Pd5AgSn3 (11-20) (P63/mcm, #193) was studied in RPBE, where its work function equals 4.40 eV. Within r2SCAN+rVV10, LaIr2As2 (1 1 2) (P4/nmm, #129) is found to have a work function of 4.11 eV. Ti11B24As (22-43) (R-3m, #166) was studied in DFT (r2SCAN), where its work function equals 4.44 eV. Within DFT (r2SCAN), Ti3Nb2Mo (0 1 0) (P21/m, #11) is found to have a work function of 4.51 eV. The (311) surface of Sc2OsPt (Fm-3m) was studied in DFT (r2SCAN), where its work function equals 3.48 eV. Within DFT (r2SCAN), the (211) surface of RhPt3Si8 (Pm-3m) is found to have a work function of 4.82 eV. Within DFT (r2SCAN), the (112) surface of Ni5Pt2 (C2/m) is found to have a work function of 4.96 eV. Within DFT (r2SCAN), HfNbGe (1 0 3) (Pnma, #62) is found to have a work function of 4.07 eV. Within DFT (r2SCAN), MnFe8 (1 0 1) (I4/mmm, #139) is found to have a work function of 4.08 eV. Within DFT (r2SCAN), La2Cd2Zn15 (01-12) (R-3m, #166) is found to have a work function of 3.81 eV. Within DFT (r2SCAN), Mn3FeGa4 (1 1 0) (P4/mmm, #123) is found to have a work function of 4.46 eV. The (130) surface of Zr3ZnO (Cmcm) was studied in DFT-LDA, where its work function equals 3.98 eV. Sc5Te4 (1 2 0) (I4/m, #87) was studied in r2SCAN+rVV10, where its work function equals 3.28 eV. Within DFT (r2SCAN), the (103) surface of Zr2Nb2Rh (I4/mmm) is found to have a work function of 3.70 eV. TiGe (2 1 1) (Pnma, #62) was studied in r2SCAN+rVV10, where its work function equals 4.17 eV. Within r2SCAN+rVV10, Fe5Ge (0001) (P-3m1, #164) is found to have a work function of 4.65 eV.